DFT results

alpha-cristobalite SiO2 (101) surface, single silanol coverage 4.9 /nm², reaction O-Co(C5H5)* + MeOH → O-Co(OMe)* + CpH (co-reactant's ligand exchange; following O-H* + CoCp2 → O-Co(C5H5)* + CpH; the grafted Co is bonded to one O and one OH of the surface), 1.63 nm² surface cell | transition-state theory on rev-vdW-DF2//r2SCAN+rVV10 (remark: r2SCAN+rVV10 missed its lab check on barriers; a spin crossing wasn't calculated; the products lie above the transition state; the reference surface isn't in its lowest form; the reference surface relaxed to a lower form) | log10 of the reaction rate per free site in s⁻¹ from the gas at 1 Torr and 300 °C: -0.3 | log10 of the reaction rate per free site in s⁻¹ from the gas at 1 Torr and 400 °C: -0.1
H-passivated Ge(001)-(2×1), reaction CH3(g) + H* → CH4(g) (abstraction by a radical) at a surface Ge atom, 2.56 nm² surface cell | transition-state theory on r2SCAN+rVV10 (remark: this method missed its lab check on barriers) | log10 of the reaction rate per free site in s⁻¹ from the gas at 1 Torr and 300 °C: 4.2 | log10 of the reaction rate per free site in s⁻¹ from the gas at 1 Torr and 400 °C: 4.3 | log10 of the reaction rate per free site in s⁻¹ from the gas at 1 Torr and 500 °C: 4.3
clean InP(111)A-2×2, reaction H2S(g) → SH* + H* (dissociative adsorption; SH goes to the In atom and H to the P atom) at two bonded surface atoms (bare In and bare P), 1.80 nm² cell | transition-state theory on HSE06-D3(BJ)//r2SCAN+rVV10 (remark: r2SCAN+rVV10 missed its lab check on barriers) | log10 of the reaction rate per free site in s⁻¹ from the gas at 1 Torr and 400 °C: 2.6 | log10 of the reaction rate per free site in s⁻¹ from the gas at 1 Torr and 550 °C: 2.6 | log10 of the reaction rate per free site in s⁻¹ from the gas at 1 Torr and 700 °C: 2.7 | log10 of the rate constant in s⁻¹ from the adsorbed state at 400 °C: 8.8 | log10 of the rate constant in s⁻¹ from the adsorbed state at 550 °C: 9.4 | log10 of the rate constant in s⁻¹ from the adsorbed state at 700 °C: 9.8
InN(0001)-(2×2)-In_ad, clean surface, reaction SiH2Cl2(g) → SiH2Cl* + Cl* (dissociative adsorption; SiH2Cl goes to the In adatom and Cl to the In rest atom) at an adatom and the nearest rest atom (bare In and bare In), 1.30 nm² surface cell | transition-state theory on RPBE//r2SCAN+rVV10 (remark: r2SCAN+rVV10 missed its lab check on barriers; a lower path may exist; its electronic state is in doubt; the path was followed in a higher electronic state) | log10 of the reaction rate per free site in s⁻¹ from the gas at 1 Torr and 400 °C: -5.4 | log10 of the reaction rate per free site in s⁻¹ from the gas at 1 Torr and 550 °C: -4.1 | log10 of the reaction rate per free site in s⁻¹ from the gas at 1 Torr and 700 °C: -3.1
otherwise bare AlAs(110) surface, reaction AsH3(g) + Cl* → AsH2* + HCl(g) (exchange with a surface group; the molecule's H atom bonds to the surface group's Cl atom, and the rest of the molecule stays on the surface) at a surface Al atom, hydrogen attached to an adjacent arsenic atom, in-plane cell area 1.36 nm² | transition-state theory on rev-vdW-DF2//r2SCAN+rVV10 (remark: not checked against measurements; the barrier may be largely the molecule's release from another site; the products lie above the transition state; the saddle may be that of another motion) | log10 of the reaction rate per free site (s⁻¹) from the gas phase at 1 Torr and 400 °C: -4.4 | log10 of the reaction rate per free site (s⁻¹) from the gas phase at 1 Torr and 550 °C: -3.0 | log10 of the reaction rate per free site (s⁻¹) from the gas phase at 1 Torr and 700 °C: -2.1 | log10 of the rate constant (s⁻¹) for reaction from the adsorbed state at 400 °C: 0.0 | log10 of the rate constant (s⁻¹) for reaction from the adsorbed state at 550 °C: 2.4 | log10 of the rate constant (s⁻¹) for reaction from the adsorbed state at 700 °C: 4.0
Si(110) with a monolayer of H (one on each outermost Si atom), etch step (*Si)(*SiH)2Si• + CH2F2(g) → (*Si)(*SiH)2SiF + CH2F(g) (the dangling bond taking F from CH2F2), 1.25 nm² surface cell | transition-state theory on RPBE//r2SCAN+rVV10 (remark: r2SCAN+rVV10 missed its lab check on barriers; semilocal DFT tends to lower or remove radicals' barriers) | log10 of the reaction rate per free site in s⁻¹ from the gas phase at 1 Torr and 25 °C: -14.4 | log10 of the reaction rate per free site in s⁻¹ from the gas phase at 1 Torr and 250 °C: -6.9 | log10 of the reaction rate per free site in s⁻¹ from the gas phase at 1 Torr and 600 °C: -2.7
bare GaAs(110), reaction CCl4(g) → CCl3* + Cl* (dissociative adsorption; CCl3 goes to the As atom and Cl to the Ga atom) at two bonded surface atoms (bare Ga and bare As), 1.35 nm² surface cell | transition-state theory on r2SCAN+rVV10 (remark: this method missed its lab check on barriers) | log10 of the reaction rate per free site in s⁻¹ from the gas at 1 Torr and 400 °C: 2.3 | log10 of the reaction rate per free site in s⁻¹ from the gas at 1 Torr and 550 °C: 2.4 | log10 of the reaction rate per free site in s⁻¹ from the gas at 1 Torr and 700 °C: 2.5 | log10 of the rate constant in s⁻¹ from the adsorbed state at 400 °C: 9.8 | log10 of the rate constant in s⁻¹ from the adsorbed state at 550 °C: 10.4 | log10 of the rate constant in s⁻¹ from the adsorbed state at 700 °C: 10.8
am-Al2O3 with 7.2 F per nm² of surface, ligand transfer F* + Zn(CH3)2 → CH3* + ZnF(CH3), which hands CH3 to a top Al atom (originally bonded to 2 O and 2 F), 1.11 nm² surface cell | transition-state theory on r2SCAN+rVV10 (remark: this method missed its lab check on barriers; one patch of a glass that a learned potential made; the products lie above the transition state; the surface is metastable, as it has a lower form) | log10 of the reaction rate per free site (s⁻¹) from the gas at 1 Torr and 150 °C: 2.5 | log10 of the reaction rate per free site (s⁻¹) from the gas at 1 Torr and 250 °C: 2.2 | log10 of the reaction rate per free site (s⁻¹) from the gas at 1 Torr and 350 °C: 2.1 | log10 of the rate constant (s⁻¹) from the adsorbed state at 150 °C: 6.7 | log10 of the rate constant (s⁻¹) from the adsorbed state at 250 °C: 7.7 | log10 of the rate constant (s⁻¹) from the adsorbed state at 350 °C: 8.4
clean Ag(111), reaction CoCp(CO)2 → Co(C5H5)(CO)* + CO* (dissociative adsorption), 1.15 nm² surface cell | transition-state theory on rev-vdW-DF2//r2SCAN+rVV10 (remark: r2SCAN+rVV10 missed its lab check on barriers) | log10 of the reaction rate per free site in s⁻¹ from the gas at 1 Torr and 100 °C: -3.4 | log10 of the reaction rate per free site in s⁻¹ from the gas at 1 Torr and 200 °C: -2.4 | log10 of the reaction rate per free site in s⁻¹ from the gas at 1 Torr and 300 °C: -1.8 | log10 of the reaction rate per free site in s⁻¹ from the gas at 1 Torr and 400 °C: -1.3 | log10 of the rate constant in s⁻¹ from the adsorbed state at 100 °C: 2.4 | log10 of the rate constant in s⁻¹ from the adsorbed state at 200 °C: 4.6
β-Si3N4(0001) with 6.0 NH2 and 6.0 NH per nm², reaction N-SiHCl2* + NH2 → N-SiCl2* + NH3 (hydrogen abstraction by a radical; following N-H* + SiHCl3 → N-SiHCl2* + HCl; the grafted Si is bonded to one NH of the surface), 1.50 nm² cell | transition-state theory on HSE06-D3(BJ)//r2SCAN+rVV10 (remark: not checked against measurements) | log10 of the reaction rate per free site (s⁻¹) from the gas phase at 1 Torr and 100 °C: 4.5 | log10 of the reaction rate per free site (s⁻¹) from the gas phase at 1 Torr and 200 °C: 4.3 | log10 of the reaction rate per free site (s⁻¹) from the gas phase at 1 Torr and 300 °C: 4.1 | log10 of the reaction rate per free site (s⁻¹) from the gas phase at 1 Torr and 400 °C: 4.1 | log10 of the rate constant (s⁻¹) for reaction from the adsorbed state at 100 °C: 10.6 | log10 of the rate constant (s⁻¹) for reaction from the adsorbed state at 200 °C: 10.8
H-covered GaP(001)-2×2, reaction Ga(CH3)3(g) + H* → Ga(CH3)2* + CH4(g) (exchange with a surface group; the molecule's C atom bonds to the surface group's H atom, and the rest of the molecule stays on the surface) at a surface P atom, one H on each dimer, 1.18 nm² cell | transition-state theory on rev-vdW-DF2//r2SCAN+rVV10 (remark: not checked against measurements) | log10 of the reaction rate per free site in s⁻¹ from the gas at 1 Torr and 400 °C: -1.2 | log10 of the reaction rate per free site in s⁻¹ from the gas at 1 Torr and 550 °C: -1.0 | log10 of the reaction rate per free site in s⁻¹ from the gas at 1 Torr and 700 °C: -0.8 | log10 of the rate constant in s⁻¹ from the adsorbed state at 400 °C: 6.2 | log10 of the rate constant in s⁻¹ from the adsorbed state at 550 °C: 7.3 | log10 of the rate constant in s⁻¹ from the adsorbed state at 700 °C: 8.1
H-covered AlN(000-1), reaction Zn(C2H5)2(g) + H* → ZnC2H5* + C2H6(g) (exchange with a surface group; the molecule's C atom bonds to the surface group's H atom, and the rest of the molecule stays on the surface) at a surface N atom, H on three top atoms in four, 1.00 nm² cell | transition-state theory on RPBE//r2SCAN+rVV10 (remark: not checked against measurements) | log10 of the reaction rate per free site (s⁻¹) from the gas phase at 1 Torr and 1100 °C: -3.1 | log10 of the reaction rate per free site (s⁻¹) from the gas phase at 1 Torr and 1350 °C: -2.3 | log10 of the reaction rate per free site (s⁻¹) from the gas phase at 1 Torr and 1600 °C: -1.8
LiF (100) surface, ligand transfer F* + BCl3 → Cl* + BFCl2, which hands Cl to a top Li atom (originally bonded to 5 F), 1.18 nm² surface cell | transition-state theory on r2SCAN+rVV10 (remark: this method missed its lab check on barriers; a lower path may exist; the saddle may be that of another motion) | log10 of the reaction rate per free site (s⁻¹) from the gas at 1 Torr and 150 °C: 3.5 | log10 of the reaction rate per free site (s⁻¹) from the gas at 1 Torr and 250 °C: 3.0 | log10 of the reaction rate per free site (s⁻¹) from the gas at 1 Torr and 350 °C: 2.8 | log10 of the rate constant (s⁻¹) from the adsorbed state at 150 °C: 6.0 | log10 of the rate constant (s⁻¹) from the adsorbed state at 250 °C: 7.3 | log10 of the rate constant (s⁻¹) from the adsorbed state at 350 °C: 8.1
amorphous Si2N2O with 1.7 × 10¹⁴ NH2/cm², 3.4 × 10¹⁴ OH/cm² and 3.4 × 10¹⁴ NH/cm², etch step (*N)(*O)2SiF + HF(g) → (*N)(*O)SiF2 + *OH (HF breaking the Si-O back bond, with a neighbouring group of the surface as the proton's relay), Si bound before reaction to one F (1.59 Å), two O (1.62 and 1.62 Å) and one N (1.70 Å), of which the 1.62 Å bond breaks, 1.18 nm² in-plane cell | transition-state theory on RPBE//r2SCAN+rVV10 (remark: r2SCAN+rVV10 missed its lab check on barriers; its edge-sharing tetrahedra may be unusually reactive; one patch of a glass that a learned potential made; one site of one small amorphous model; the saddle may be that of another motion; the surface is metastable, as it has a lower form) | log10 of the reaction rate per free site in s⁻¹ from the gas phase at 1 Torr and 250 °C: -12.3 | log10 of the reaction rate per free site in s⁻¹ from the gas phase at 1 Torr and 600 °C: -6.2 | log10 of the rate constant in s⁻¹ for reaction from the adsorbed state at 25 °C: -21.1 | log10 of the rate constant in s⁻¹ for reaction from the adsorbed state at 250 °C: -6.4 | log10 of the rate constant in s⁻¹ for reaction from the adsorbed state at 600 °C: 1.4
hydroxylated rutile-phase SnO2(110) bearing 4.7 terminal and 4.7 bridging OH groups per nm², reaction O-H* + SnH4 → O-SnH3* + H2 (first ligand exchange), 1.29 nm² surface cell | transition-state theory on ωB97M-V//r2SCAN+rVV10 (remark: r2SCAN+rVV10 missed its lab check on barriers; sensitive to the slab's thickness) | log10 of the reaction rate per free site in s⁻¹ from the gas at 1 Torr and 100 °C: -9.8 | log10 of the reaction rate per free site in s⁻¹ from the gas at 1 Torr and 200 °C: -7.3 | log10 of the reaction rate per free site in s⁻¹ from the gas at 1 Torr and 300 °C: -5.6 | log10 of the reaction rate per free site in s⁻¹ from the gas at 1 Torr and 400 °C: -4.4 | log10 of the rate constant in s⁻¹ from the adsorbed state at 100 °C: -3.6 | log10 of the rate constant in s⁻¹ from the adsorbed state at 200 °C: -0.3
H-covered 2×2 In0.5Ga0.5P(001) surface, reaction SiH4(g) + H* → SiH3* + H2(g) (exchange with a surface group; the molecule's H atom bonds to the surface group's H atom, and the rest of the molecule stays on the surface) at a surface P atom, one hydrogen atom per dimer, 1.28 nm² surface cell | transition-state theory on HSE06-D3(BJ)//r2SCAN+rVV10 (remark: not checked against measurements; one random arrangement of the alloy) | log10 of the reaction rate per free site in s⁻¹ from the gas at 1 Torr and 400 °C: -3.5 | log10 of the reaction rate per free site in s⁻¹ from the gas at 1 Torr and 550 °C: -2.2 | log10 of the reaction rate per free site in s⁻¹ from the gas at 1 Torr and 700 °C: -1.2 | log10 of the rate constant in s⁻¹ from the adsorbed state at 400 °C: 2.6 | log10 of the rate constant in s⁻¹ from the adsorbed state at 550 °C: 4.3 | log10 of the rate constant in s⁻¹ from the adsorbed state at 700 °C: 5.5